Calculated properties

PBEsol gives GaPt (Pnma, no. 62) a density of 13.59 g/cm³ and a states at Fermi level of 0.33 per eV per atom. r²SCAN+rVV10 gives barium hydride iodide (P4/nmm, no. 129) a density of 5.16 g/cm³ and a cohesive energy of 3.47 eV/atom. As measured, BaHI (P4/nmm) has a density of 4.8 g/cm³ (PbClF type, 298 K). r2SCAN gives RhCaP (Pnma, no. 62) a density of 5.49 g/cm³, an energy above competing phases of 103 meV/atom, a cohesive energy of 4.69 eV/atom and a states at Fermi level of 0.46 per eV per atom. r2SCAN predicts that antiperovskite Li3HS has a density of 1.64 g/cm³, an energy above competing phases of 57 meV/atom and a cohesive energy of 3.04 eV/atom. r2SCAN gives NbZrC2 (R-3m, no. 166) a density of 7.16 g/cm³, an energy above competing phases of -12 meV/atom, a cohesive energy of 7.68 eV/atom and a states at Fermi level of 0.31 per eV per atom. r²SCAN+rVV10 gives barium cyanamide (R-3m, no. 166) a density of 3.65 g/cm³ and a cohesive energy of 5.83 eV/atom. Measurements on BaCN2 (orthorhombic, Pn21a or Pnma) find a density of 3.11 g/cm³ (single crystal, X-ray density, X-ray diffraction). r2SCAN predicts that ZnTa2O6 (R3) has a density of 7.97 g/cm³, an energy above competing phases of 44 meV/atom and a cohesive energy of 6.57 eV/atom. r2SCAN gives Th5Cu2P2O8 (I4/mmm, no. 139) a density of 9.51 g/cm³, a cohesive energy of 7.19 eV/atom and a states at Fermi level of 0.006 per eV per atom. r2SCAN predicts that Al4GaN5 (P3m1, no. 156) has a density of 3.88 g/cm³, an energy above competing phases of 14 meV/atom and a cohesive energy of 5.54 eV/atom. r2SCAN predicts that TiFe6Si (P4/mmm) has a density of 7.17 g/cm³, a cohesive energy of 4.84 eV/atom and a states at Fermi level of 0.565 per eV per atom. r2SCAN predicts that Al4GaZr2Li (P4/mmm, no. 123) has a density of 4.48 g/cm³, a cohesive energy of 4.25 eV/atom and a states at Fermi level of 0.235 per eV per atom. r²SCAN+rVV10 predicts that In7Te10 (R32, no. 155) has a density of 5.59 g/cm³, an energy above competing phases of -8 meV/atom and a cohesive energy of 2.99 eV/atom.